Calculated properties

According to r2SCAN+D3(BJ), O<sub>4</sub>Sn<sub>3</sub>Zn in I4mm has a ΔH<sub>f</sub> of -1.34 eV/atom.
According to MACE-MPA-0 (machine-learned potential), NbVB6 in Cm has a ΔH<sub>f</sub> of -0.37 eV/atom.